DFT results

When NiO (R$\bar{3}$m, #166) is calculated with HISS, the magnetic moment is 0.00 μB/atom.
When spinel MgTi$_{2}$O$_{4}$ (+2% axial strain in the [001] direction) is calculated with vdW-DF-C09 (remark: without LO-TO splitting), the highest zone-center phonon is 644 cm-1.